NiNb2O6 [P1] was studied in r2SCAN+U, where its 24 component of the elastic stiffness tensor in Voigt notation equals -38.7 GPa, its 25 component of the elastic stiffness tensor in Voigt notation equals -6.1 GPa, its 26 component of the elastic stiffness tensor in Voigt notation equals -11.9 GPa, its 34 component of the elastic stiffness tensor in Voigt notation equals -24.5 GPa, its 35 component of the elastic stiffness tensor in Voigt notation equals -32.9 GPa and its 36 component of the elastic stiffness tensor in Voigt notation equals 8.4 GPa.

Within DFT-r2SCAN, Sr2Au7In2 [C2/m] is found to have an energy width ΔE of the hyperbolic window of 0.00 eV and an average interband dielectric loss factor ε″ over the 800–2500 nm band of 43.

SnTa(PO4)3 [R3c] was studied in DFT-r2SCAN, where its enthalpy of formation equals -2.48 eV/atom.

The 193Ir Mössbauer spectrum of Y2CoIr3P4 [P-4m2] was studied in DFT-r2SCAN, where its average isomer shift relative to Ir metal equals 0.45 mm/s.

Within r2SCAN+U+rVV10, Ba2MnCl6 [P21/c] is found to have a distance to the convex hull of 4 meV per atom and a ρ of 3.62 g cm⁻³.

Within r2SCAN+rVV10, Cs2SnAs2S6 [P-3m1] is found to have a distance to the convex hull of 0.0 meV per atom, a cohesive energy (E_coh) of 3.46 eV/atom, a ρ of 3.89 g cm⁻³ and a SOC-corrected formation energy of -0.771 eV/atom.

Within DFT-r2SCAN, MoFe2Pt [I-4m2] is found to have a net magnetization of 0.83 T and a spin polarization P at the Fermi energy of -23 %.

Within DFT-r2SCAN, TbGa3 [Pm-3m] is found to have a Drude plasma frequency of 7.01 eV, an rms Fermi velocity ⟨v_F²⟩^(1/2) of 9.08 ×10⁵ m/s and an electrical resistivity times electron MFP of 9.91 ×10⁻¹⁶ Ω m².

Within r2SCAN+U, Ni2FeNbO6 [R3] is found to have an enthalpy of formation of -1.96 eV/atom.

Within DFT-r2SCAN, YFeSi2 [P21/m] is found to have a dNN(Fe–Si) of 2.24 Å and a dNN(Y–Si) of 2.88 Å.

Sr3CaPa2P6 [C2/m] was studied in r2SCAN + spin-orbit coupling, where its energy separation of the spin-split valence bands equals 0.00 meV, its α (VB spin splitting) equals 0.00 eV Å, its spin-orbit-induced spin splitting in the conduction band equals 0.00 meV and its CB spin-splitting coefficient α equals 0.00 eV Å.

C12H15ClN2OS [P-1] was studied in r2SCAN+rVV10, where its Vzz(O) equals -18.3 ×10²¹ V/m², its asymmetry parameter η of the O EFG tensor equals 0.94, its absolute value of the nuclear quadrupole coupling constant of oxygen equals 11.3 MHz, its highest NQR transition frequency for O equals 3.03 MHz, its Vzz(S) equals -21.9 ×10²¹ V/m² and its asymmetry parameter η of the S EFG tensor equals 0.72.

Within r2SCAN+rVV10, C10H17NO5S [P-1] is found to have an electron occupation of the 2p subshell per nitrogen atom of 4.0, a centroid of the occupied N 2p PDOS (E_VBM = 0) of -5.00 eV, an electron occupation of the 3p subshell per sulfur atom of 1.4 and a centroid of the occupied S 3p PDOS (E_VBM = 0) of -7.04 eV.

C8H5F [P21] was studied in r2SCAN+rVV10, where its modulus of rigidity (G) equals 4.0 GPa, its Young's modulus E equals 10.7 GPa, its Poisson's ratio ν equals 0.33, its ρ equals 1.40 g cm⁻³, its hydrostatic bulk modulus equals 10.0 GPa and its universal anisotropic index equals 2.5.

copper metagermanate (CuGeO3) [P21/c] was studied in DFT-r2SCAN, where its 44 component of the elastic stiffness tensor in Voigt notation equals 55.0 GPa, its 55 component of the elastic stiffness tensor in Voigt notation equals 94.4 GPa, its 66 component of the elastic stiffness tensor in Voigt notation equals 73.1 GPa, its 15 component of the elastic stiffness tensor in Voigt notation equals 28.8 GPa, its 25 component of the elastic stiffness tensor in Voigt notation equals -9.7 GPa and its 35 component of the elastic stiffness tensor in Voigt notation equals 30.5 GPa.

Within DFT-HSE06, Ag(C4H4N2)(NO2) [C2/c] is found to have a calculated minimum direct band gap of 2.89 eV and a calculated band gap with SOC of 2.88 eV.

Within DFT-r2SCAN, TaV6Al [Amm2] is found to have a nearest-neighbour spacing d(V–V) of 2.51 Å, a dNN(Ta–V) of 2.65 Å and a dNN(V–Al) of 2.65 Å.

Within DFT-r2SCAN, TaPtGe [Pnma] is found to have an avg. Bader vol. (Ta) of 14.7 Å^3, an avg. Bader vol. (Pt) of 19.3 Å^3 and an avg. Bader vol. (Ge) of 13.8 Å^3.

HfZrCTe [P63mc] was studied in DFT-r2SCAN, where its CIELAB lightness L* equals 71, its CIELAB red-green coordinate a* equals 4, its b* value equals 10 and its CIELAB chroma C* equals 11.

Ta2NbAu [Cmmm] was studied in DFT-r2SCAN, where its absolute value of the nuclear quadrupole coupling constant of niobium equals 25.8 MHz and its highest NQR transition frequency for Nb equals 4.29 MHz.

Mg3Ag2In3 [R32] was studied in DFT-r2SCAN, where its avg. Bader vol. (Mg) equals 7.2 Å^3, its avg. Bader vol. (Ag) equals 28.4 Å^3 and its avg. Bader vol. (In) equals 30.5 Å^3.

Sc2MgZr4 [Cmmm] was studied in DFT-r2SCAN, where its Sc-3d N(EF) per eV per Sc atom equals 1.31 and its Zr-4d N(EF) per eV per Zr atom equals 1.05.

Within DFT-r2SCAN, TaV5W6 [Immm] is found to have a Drude plasma frequency of 6.90 eV, an rms Fermi velocity ⟨v_F²⟩^(1/2) of 5.57 ×10⁵ m/s, an electrical resistivity times electron MFP of 6.66 ×10⁻¹⁶ Ω m², a minimum unscreened plasma frequency of 6.53 eV, a highest plasma frequency ωp in any direction of 7.53 eV and a ρλ product along the best axis of 5.77 ×10⁻¹⁶ Ω m².

Within r2SCAN+rVV10, CsAgPuCl6 [P-31c] is found to have a site-resolved magnetic moment (Pu) of 3.88 Bohr magnetons.